tetragonal As2 Ca1 Cu2 in I4/mmm was studied in r²SCAN, where its DOS(EF) equals 0.34 per eV per atom.

Within r²SCAN, Sc2Ru3Si5 in Ibam is found to have a DOS(EF) of 0.14 per eV per atom.

orthorhombic Ni3 Pt3 Sc2 in Pmmm was studied in r²SCAN, where its DOS(EF) equals 0.55 per eV per atom.

Within r²SCAN, LaAu2GaGe in P4/nmm is found to have a DOS(EF) of 0.34 per eV per atom.